Computed values

Formula; Space group; Functional; Result
hexagonal TmCuAl; P-62m; DFT-r2SCAN; "Vzz(Al) 0.61 ×10²¹ V/m²; electric field gradient asymmetry η at the aluminum nucleus 0.04; magnitude of the Al quadrupole coupling constant 2.15 MHz; highest Al NQR frequency 0.645 MHz"
La2Zn; Cmcm; DFT-r2SCAN; "Vzz(Zn) 0.64 ×10²¹ V/m²; electric field gradient asymmetry η at the zinc nucleus 0.72; magnitude of the Zn quadrupole coupling constant 1.87 MHz; highest Zn NQR frequency 0.519 MHz"
monoclinic CsTl₂BS₃; P2₁/m; r2SCAN+rVV10; "Vzz(B) 2.33 ×10²¹ V/m²; electric field gradient asymmetry η at the boron nucleus 0.11; magnitude of the B quadrupole coupling constant 2.29 MHz; highest B NQR frequency 1.15 MHz"
rhombohedral KLaTeSe; R3m; r2SCAN+rVV10; "Vzz(K) -0.69 ×10²¹ V/m²; electric field gradient asymmetry η at the potassium nucleus 0.00; magnitude of the K quadrupole coupling constant 1.01 MHz; highest K NQR frequency 0.507 MHz; Vzz(La) 3.31 ×10²¹ V/m²; electric field gradient asymmetry η at the lanthanum nucleus 0.00"
Y2Pd21Si6; Fm-3m; DFT-r2SCAN; "Vzz(Y) 0.00 ×10²¹ V/m²; Vzz(Si) 1.96 ×10²¹ V/m²; electric field gradient asymmetry η at the silicon nucleus 0.00"
hexagonal La₁₀Sn₃Te₃; P-62m; DFT-r2SCAN; "Vzz(Sn) 6.10 ×10²¹ V/m²; electric field gradient asymmetry η at the tin nucleus 0.70; Vzz(Te) 2.33 ×10²¹ V/m²; electric field gradient asymmetry η at the tellurium nucleus 0.50"
Np2N3; Ia-3; DFT-r2SCAN; "Vzz(N) 0.88 ×10²¹ V/m²; electric field gradient asymmetry η at the nitrogen nucleus 0.59; magnitude of the N quadrupole coupling constant 0.434 MHz; highest N NQR frequency 0.389 MHz"
tetragonal La₂GeWO₈; I-4; DFT-r2SCAN; "Vzz(Ge) 1.95 ×10²¹ V/m²; electric field gradient asymmetry η at the germanium nucleus 0.00; magnitude of the Ge quadrupole coupling constant 9.26 MHz; highest Ge NQR frequency 1.54 MHz; Vzz(W) 25.0 ×10²¹ V/m²; electric field gradient asymmetry η at the tungsten nucleus 0.00"
orthorhombic barium monoaluminate (BaAl₂O₄); P2₁2₁2₁; DFT-r2SCAN; "Vzz(Ba) 10.4 ×10²¹ V/m²; electric field gradient asymmetry η at the barium nucleus 0.82; magnitude of the Ba quadrupole coupling constant 59.1 MHz; highest Ba NQR frequency 32.7 MHz"
trigonal RbBaPuBr₆; P-31c; r2SCAN+U; "Vzz(Rb) 0.79 ×10²¹ V/m²; electric field gradient asymmetry η at the rubidium nucleus 0.17; magnitude of the Rb quadrupole coupling constant 2.56 MHz; highest Rb NQR frequency 1.28 MHz; Vzz(Ba) 4.69 ×10²¹ V/m²; electric field gradient asymmetry η at the barium nucleus 0.07"
Ag2NiVSe4; P-42m; r2SCAN+rVV10; "Vzz(V) -4.51 ×10²¹ V/m²; electric field gradient asymmetry η at the vanadium nucleus 0.00; magnitude of the V quadrupole coupling constant 5.67 MHz; highest V NQR frequency 1.21 MHz; Vzz(Se) -6.78 ×10²¹ V/m²; electric field gradient asymmetry η at the selenium nucleus 0.82"
orthorhombic TbPd₂Si; Pnma; DFT-r2SCAN; "Vzz(Pd) -6.63 ×10²¹ V/m²; electric field gradient asymmetry η at the palladium nucleus 0.66; magnitude of the Pd quadrupole coupling constant 106 MHz; highest Pd NQR frequency 29.6 MHz; Vzz(Si) 1.90 ×10²¹ V/m²; electric field gradient asymmetry η at the silicon nucleus 0.80"
rhombohedral BaYSe₂; R3m; r2SCAN+rVV10; "Vzz(Ba) -11.1 ×10²¹ V/m²; electric field gradient asymmetry η at the barium nucleus 0.00; magnitude of the Ba quadrupole coupling constant 63.1 MHz; highest Ba NQR frequency 31.5 MHz; Vzz(Y) -0.28 ×10²¹ V/m²; electric field gradient asymmetry η at the yttrium nucleus 0.00"
orthorhombic Ca₅GeBi₂; Pnma; r2SCAN+rVV10; "Vzz(Ge) 8.09 ×10²¹ V/m²; electric field gradient asymmetry η at the germanium nucleus 0.70; magnitude of the Ge quadrupole coupling constant 38.3 MHz; highest Ge NQR frequency 6.13 MHz; Vzz(Bi) 11.0 ×10²¹ V/m²; electric field gradient asymmetry η at the bismuth nucleus 0.72"
Sr2Ag4Sb3As; P-4m2; r2SCAN+rVV10; "Vzz(Sr) 1.83 ×10²¹ V/m²; electric field gradient asymmetry η at the strontium nucleus 0.11; magnitude of the Sr quadrupole coupling constant 13.5 MHz; highest Sr NQR frequency 2.25 MHz; Vzz(As) -17.2 ×10²¹ V/m²; electric field gradient asymmetry η at the arsenic nucleus 0.00"
Zr4GeAs; P4/mcc; DFT-r2SCAN; "Vzz(Zr) 1.46 ×10²¹ V/m²; electric field gradient asymmetry η at the zirconium nucleus 0.70; magnitude of the Zr quadrupole coupling constant 6.22 MHz; highest Zr NQR frequency 1.73 MHz; Vzz(Ge) 13.2 ×10²¹ V/m²; electric field gradient asymmetry η at the germanium nucleus 0.00"
Ca4Ag; I-42d; DFT-r2SCAN; "Vzz(Ca) -1.72 ×10²¹ V/m²; electric field gradient asymmetry η at the calcium nucleus 0.47; magnitude of the Ca quadrupole coupling constant 1.70 MHz; highest Ca NQR frequency 0.355 MHz; Vzz(Ag) -5.28 ×10²¹ V/m²; electric field gradient asymmetry η at the silver nucleus 0.00"
pyrite-type zinc difluoride; -; DFT-r2SCAN; "Vzz(Zn) 3.75 ×10²¹ V/m²; electric field gradient asymmetry η at the zinc nucleus 0.00; magnitude of the Zn quadrupole coupling constant 11.1 MHz; highest Zn NQR frequency 3.32 MHz; Vzz(F) -8.38 ×10²¹ V/m²; electric field gradient asymmetry η at the fluorine nucleus 0.00"
tetragonal Y₄CoAg₃; P4/mmm; DFT-r2SCAN; "Vzz(Co) 0.44 ×10²¹ V/m²; electric field gradient asymmetry η at the cobalt nucleus 0.00; magnitude of the Co quadrupole coupling constant 4.47 MHz; highest Co NQR frequency 0.957 MHz"
C18H16BrNO2; P-1; r2SCAN+rVV10; "Vzz(N) 3.39 ×10²¹ V/m²; electric field gradient asymmetry η at the nitrogen nucleus 0.08; magnitude of the N quadrupole coupling constant 1.68 MHz; highest N NQR frequency 1.29 MHz; Vzz(Br) 72.8 ×10²¹ V/m²; electric field gradient asymmetry η at the bromine nucleus 0.12"
monoclinic Ca₃Pa₂MgAs₆; C2/m; r2SCAN+rVV10; "Vzz(Pa) 5.20 ×10²¹ V/m²; electric field gradient asymmetry η at the protactinium nucleus 0.19; Vzz(Mg) 0.136 ×10²¹ V/m²; electric field gradient asymmetry η at the magnesium nucleus 0.25; magnitude of the Mg quadrupole coupling constant 0.655 MHz; highest Mg NQR frequency 0.194 MHz"
hexagonal Mg₂Ni₃Al; P6₃/mmc; DFT-r2SCAN; "Vzz(Mg) -0.35 ×10²¹ V/m²; electric field gradient asymmetry η at the magnesium nucleus 0.00; magnitude of the Mg quadrupole coupling constant 1.67 MHz; highest Mg NQR frequency 0.502 MHz; Vzz(Ni) -4.41 ×10²¹ V/m²; electric field gradient asymmetry η at the nickel nucleus 0.65"
tetragonal scandium tellurate (Sc₂TeO₆); P4₂/mnm; DFT-r2SCAN; "Vzz(Sc) 2.41 ×10²¹ V/m²; electric field gradient asymmetry η at the scandium nucleus 0.00; magnitude of the Sc quadrupole coupling constant 12.8 MHz; highest Sc NQR frequency 2.75 MHz; Vzz(Te) -2.86 ×10²¹ V/m²; electric field gradient asymmetry η at the tellurium nucleus 0.88"
monoclinic C₄H₁₂O₃Si; P2₁/c; r2SCAN+rVV10; "Vzz(Si) -0.84 ×10²¹ V/m²; electric field gradient asymmetry η at the silicon nucleus 0.19"